crystal & space group & theory & theoretical band gap [eV] \\
\hline
trigonal Sn3Ge8Si & P3m1 & HISS & 0.00 \\